DFT (PBEsol) predicts that a neutral vanadium-on-Li antisite defect (next to 4 Li, 4 N and 2 V) in α-Li7VN4 (48-atom cell, from the pure elements) has a formation enthalpy of 1.75 eV.

HSE06+D3(BJ) gives a neutral Hf self-interstitial in HfZrS3Te (P2/m, no. 10) (24-atom cell, from the pure elements) (remark: doubtful: it includes the strain energy of another functional's geometry) a formation enthalpy of -1.36 eV.

r2SCAN meta-GGA gives a neutral Zn vacancy (site 4 of 4) in SrCa3Zn8 (P3m1) (36-atom cell, from the pure elements) a formation enthalpy of 0.98 eV.

PET-OMat-S (machine-learned potential) gives a neutral Zn interstitial in Hg3Zn3Se4Te2 (Cm) (36-atom cell, from the pure elements) a formation enthalpy of 0.45 eV.

r²SCAN+SOC gives a neutral C-site vacancy (site 3 of 3) in HfZr4C5 (C2/m, no. 12) (30-atom cell, from the pure elements) (remark: doubtful: it includes the strain energy of another functional's geometry) a formation enthalpy of 1.17 eV.

HSE06 hybrid DFT gives a neutral O interstitial in YFe4Ni8 (C2/m) (26-atom cell, from the pure elements) (remark: doubtful: it includes the strain energy of another functional's geometry) a formation enthalpy of -1.33 eV.

DFT (PBEsol) predicts that a neutral Cu-site vacancy in Heusler TiCu2In (32-atom cell, from the pure elements) has a formation enthalpy of 0.51 eV.

MACE-MPA-0 (machine-learned potential) gives a neutral Na vacancy in RbNaMg2P2 (P4mm) (24-atom cell, from the pure elements) a formation enthalpy of 0.87 eV.

HSE06 hybrid DFT predicts that a neutral Ba-site vacancy (site 2 of 2) in Ba3HfFe2O9 (P-3m1, no. 164) (30-atom cell, from the pure elements) (remark: doubtful: it includes the strain energy of another functional's geometry) has a formation enthalpy of 9.53 eV.

r²SCAN+D3(BJ) gives a neutral Al-site vacancy in CaAu2GaAl (P4/nmm, no. 129) (30-atom cell, from the pure elements) a formation enthalpy of 1.88 eV.

r²SCAN+rVV10 predicts that a neutral O self-interstitial in TiMn2O6 (P-31m, no. 162) (27-atom cell, from the pure elements) (remark: not the ground state; doubtful: it includes the strain energy of another functional's geometry) has a formation enthalpy of 3.32 eV.

DFT (PBEsol) gives a neutral Ag-on-Ga antisite defect (next to 2 Ag and 10 Ga) in AgGa7 (Fm-3m, no. 225) (32-atom cell, Ga-rich) (remark: doubtful) a formation enthalpy of -0.40 eV.

r²SCAN+D3(BJ)-ATM predicts that a neutral Ge-site vacancy (site 3 of 3) in Y2Pt3PdGe4 (P-4m2, no. 115) (30-atom cell, from the pure elements) has a formation enthalpy of 2.29 eV.

r2SCAN meta-GGA gives a neutral Rh-on-Ni antisite defect in Rh2NiGa3 (P4/mmm, no. 123) (24-atom cell, from the pure elements) a formation enthalpy of -0.60 eV.

DFT (PBEsol) gives a neutral La vacancy in LaRhGe2 (Cmcm) (32-atom cell, from the pure elements) a formation enthalpy of 4.75 eV.

SevenNet-l3i5 (machine-learned potential) gives a neutral Cl-on-Tl antisite in Tl2PdClBr3 (Amm2) (28-atom cell, from the pure elements) a formation enthalpy of 2.28 eV.